First-principles data

AlGa2Sb3 (110) (C2221), t_film = 17.4 Å / HSE06@PBE / ionization energy 4.83 eV
12R-PbI2 (R-3m), sheet, 1 layer / DFT (LDA) / ionization energy 6.57 eV
GeSi3C3Sn (P3m1), neutral Si vacancy (next to 4 C), 32-atom cell, from the pure elements / PBE+D3(BJ) (remark: doubtful: it includes the strain energy of another functional's geometry) / defect formation energy 4.11 eV
ilmenite-type SnZnO3 (R-3), Sn-site In, 1-in-8 replacement / DFT-PBE / substitution energy 2.04 eV
Hf2CN (R-3m) / DFT-PBEsol / density of states within about 0.2 eV of the Fermi level 0.221 states/eV per atom / mean Fermi velocity 9.106 10⁵ m/s
CdSrSbF (100) (P4/nmm), t_film = 4.4 Å / GLLB-SC / calculated band gap 1.36 eV
PdFe (10-10) (P63/mmc), t_film = 4.6 Å / MACE-MPA-0 (machine-learned potential) / surface energy 1.44 J/m2
SiGeC2 (P31m) / revPBE (remark: doubtful: it includes the strain energy of another functional's geometry) / energy of mixing from GeC and SiC in the P-6m2 structure -3.455 meV/atom
WTaGe4 (100) (Cmmm), t_film = 9.4 Å / MACE-MPA-0 (machine-learned potential) / surface energy 1.31 J/m2
K4OI2 (I4/mmm) / DFT-PBE / volume 35.8 Å³/atom
TaZrC2 (110) (P4/mmm), t_film = 4.6 Å / DFT-PBE / density of states within about 0.2 eV of the Fermi level 0.314 states/eV per atom
alpha-SnO (P4/nmm) / r2SCAN+D3(BJ) (remark: doubtful: the gap is so narrow that the bands may be crossed or inverted) / calculated smallest direct gap 2.144 eV; vs experimental value: smallest direct gap = 2.27 eV
BiCuOTe (P4/nmm), neutral Bi vacancy, supercell of 32 atoms / DFT-PBE / mean outward shift of the defect site's first shell of neighbours 0.204 Å / largest shift of a host atom 0.206 Å
Na2S3 (Cmc21) / GW (G0W0@PBE) / calculated band gap 2.45 eV
L21 InCu2Lu (110), t_film = 9.3 Å / DFT-PBE / work function 3.88 eV
Ni3Fe, (111) film, about 8 Å thick, with Pd for the outermost Ni / revPBE / density of states within about 0.2 eV of the Fermi level 0.717 states/eV per atom / largest spin moment on one atom 3.123 μB